Calculated properties

Crystal  Space group  System  Theory  Remark  Result  expt.
La6UO12  #148  neutral vacancy on the lanthanum sublattice, 38 atoms per supercell  HSE06  -  calculated largest E_g near the Fermi energy 1.982 eV; calculated ε(lowest unoccupied) − ε(highest occupied) 0.220 eV; net spin magnetic moment per cell 3 μ_B; max. atomic spin moment m_s 0.561 μ_B  -
Rb2PdI2Br4  #139  selenium at the bromine position, 1/16 substitution  HSE06  -  calculated largest E_g near the Fermi energy 0.361 eV; calculated ε(lowest unoccupied) − ε(highest occupied) 0.000 eV  -
MgCd2Hg2Te5  #8  -  SG4  -  calculated largest E_g near the Fermi energy 0.397 eV; calculated ε(lowest unoccupied) − ε(highest occupied) 0.397 eV  -
Ba2SiO4  P21/m  B substituting for Si, 1 in 8  MS-B86bl  -  calculated largest E_g near the Fermi energy 3.954 eV; calculated ε(lowest unoccupied) − ε(highest occupied) 0.702 eV  -
La3SO3  R-3  neutral S vacancy, 28-atom cell  DSH  -  calculated largest E_g near the Fermi energy 2.808 eV; calculated ε(lowest unoccupied) − ε(highest occupied) 0.946 eV  -
Ba3WO6  #12  -  HISS  -  calculated largest E_g near the Fermi energy 4.709 eV; calculated ε(lowest unoccupied) − ε(highest occupied) 4.709 eV  -
Y3CuSiSe7  #173  neutral interstitial selenium, 24 atoms per supercell  r2SCANh  -  calculated largest E_g near the Fermi energy 2.165 eV; calculated ε(lowest unoccupied) − ε(highest occupied) 2.165 eV  -
ordered Sc0.5In0.5N  #99  neutral vacancy on the indium sublattice (site 2 of 3), 48 atoms per supercell  r²SCAN  doubtful: a missing or small moment may come from starting with too little spin, or none  calculated largest E_g near the Fermi energy 0.703 eV  -
CuBiSe2  #62  -  HSE06  -  calculated largest E_g near the Fermi energy 1.052 eV; calculated ε(lowest unoccupied) − ε(highest occupied) 1.052 eV  -
BaZnP2O7  P-1  Rb substituting for Ba, 1 in 4  HISS  doubtful: the cell isn't fully relaxed  calculated largest E_g near the Fermi energy 5.121 eV; calculated ε(lowest unoccupied) − ε(highest occupied) 2.255 eV; net spin magnetic moment per cell 1 μ_B; max. atomic spin moment m_s 0.673 μ_B  -
ilmenite-type LiNbO3  -  cobalt at the lithium position, Co doping level: 12.5%  PBEsol  -  calculated largest E_g near the Fermi energy 1.700 eV; calculated ε(lowest unoccupied) − ε(highest occupied) 0.585 eV  undoped LiNbO3 (R3c): optical gap 3.9 eV (single crystal)
Al2O3  #6  mercury at the aluminum position (site 6 of 6), 1/12 substitution  PBEsol  -  calculated largest E_g near the Fermi energy 2.628 eV; calculated ε(lowest unoccupied) − ε(highest occupied) 0.000 eV  undoped Al2O3 (phase not stated): band gap 8.8 eV (direct)
Hf3TiSe8  -  neutral Se vacancy (site 4 of 4) in a sheet, 36-atom cell  PBEsol  -  calculated largest E_g near the Fermi energy 0.532 eV; calculated ε(lowest unoccupied) − ε(highest occupied) 0.000 eV  -
Mg2Cd2S3Se  #160  -  PBEsol  -  calculated largest E_g near the Fermi energy 1.241 eV; calculated ε(lowest unoccupied) − ε(highest occupied) 1.241 eV  -
Cd3Sn3WO12  #146  neutral vacancy on the cadmium sublattice, 38 atoms per supercell  r²SCAN  doubtful  calculated largest E_g near the Fermi energy 1.088 eV  -
Zn3S2Se  P63mc  neutral H interstitial, 48-atom cell  HSE06  -  calculated largest E_g near the Fermi energy 2.564 eV; calculated ε(lowest unoccupied) − ε(highest occupied) 0.000 eV  -